DFT results

vdW-DF2 run on SnWO5 (space group Pmn21), -1% biaxial strain in the (001) plane finished: hole effective mass mh* harmonically averaged over directions = 2.386 m_0
LDA run on Fe3NiO (space group Pm-3m) finished: DOS at the Fermi level = 1.250 states/eV per atom, spin polarisation in the vicinity of the Fermi level = -47.89 %, maximum site-projected spin moment = 2.145 Bohr magnetons